## triclinic PI3 [P-1, no. 2]
r2SCAN+D3(BJ) results
lowest zone-centre optic mode frequency (negative when imaginary): 20.42 cm⁻¹

## tetragonal TiTa2Mg [P4/mmm, no. 123]
PBEsol results
lowest zone-centre optic mode frequency (negative when imaginary): 64.27 cm⁻¹

## rhombohedral Hg3Cd2Te5 [R3m, no. 160], -3% biaxial strain in the (0001) plane, other dimensions held
SevenNet-l3i5 (machine-learned potential) results
lowest zone-centre optic mode frequency (negative when imaginary): 15.19 cm⁻¹

## monoclinic Al2In3SbS6 [C2/m, no. 12]
r2SCAN results
lowest zone-centre optic mode frequency (negative when imaginary): -49.03 cm⁻¹

## hexagonal BaFCl [P-6m2, no. 187]
PBEsol results
lowest zone-centre optic mode frequency (negative when imaginary): 94.66 cm⁻¹
lattice thermal conductivity (κ_xx + κ_yy + κ_zz)/3 at 300 K: 1.536 W/(m K)
κ_L along the c axis at 300 K: 1.258 W/(m K)
isotopically pure lattice thermal conductivity κ_pure at 300 K, averaged over x, y and z: 1.538 W/(m K)

## stannite CdCu2GeTe4, on the lattice of Cu2ZnGeTe4
PBEsol results
lowest zone-centre optic mode frequency (negative when imaginary): 33.98 cm⁻¹

## triclinic Ag2CaSiS3Se [P1, no. 1]
PET-OMAD-S (machine-learned potential) results
lowest zone-centre optic mode frequency (negative when imaginary): 49.65 cm⁻¹

## PtCu3 [Pm-3m], +3% uniaxial strain along [110]
BLYP results
lowest zone-centre optic mode frequency (negative when imaginary): 102.2 cm⁻¹